Compound, Case, Theory, Remark, Transition level above valence band of amorphous InGaZnO4 (+1/0) [eV]
"V_O defect in the interface region of a-SiO2 on a-InGaZnO4, interface model 2", 5.7 Å into the amorphous SiO2 from interface 2, DFT-HSE06, one site in one model; a metastable level; this method missed its lab check, 2.34